Calculated properties

According to r²SCAN+U, BeMoO₄ (beryllium molybdate) (I4̄, No. 82) has a ρ of 2.46 g/cm3 and an E_hull (compound itself excluded from the hull) of 15 meV atom⁻¹.

According to r²SCAN, F₆NaPa (Fm3̄m, No. 225) has a ρ of 3.65 g/cm3 and an E_coh of 5.40 eV per atom.

At the r²SCAN+rVV10 level, AcBiO₃ (P4/nmm, No. 129) shows a ρ of 9.16 g/cm3, an E_hull (compound itself excluded from the hull) of 74 meV atom⁻¹ and an E_coh of 5.47 eV per atom.

According to r²SCAN+U, F₆MnRe (C2/m, No. 12) has a ρ of 4.80 g/cm3 and an E_hull (compound itself excluded from the hull) of 8 meV atom⁻¹.

At the r²SCAN level, IrNPTh (P4/nmm, No. 129) (nonmagnetic calculation) shows a ρ of 11.31 g/cm3, an E_coh of 6.74 eV per atom and a DOS(E_F) of 0.269 per eV per atom.

According to r²SCAN, LaRh3Be2 (P6/mmm) has a ρ of 8.79 g/cm3, an E_hull (compound itself excluded from the hull) of -18 meV atom⁻¹, an E_coh of 5.34 eV per atom and a DOS(E_F) of 0.42 per eV per atom.

At the r²SCAN level, BO₃S₃Sm₃ (P1̄, No. 2) shows a ρ of 5.77 g/cm3 and an E_hull (compound itself excluded from the hull) of -9 meV atom⁻¹.

According to r²SCAN, Ba₂Cl₂O₂Pd (I4/mmm, No. 139) has a ρ of 5.53 g/cm3 and an E_coh of 4.62 eV per atom.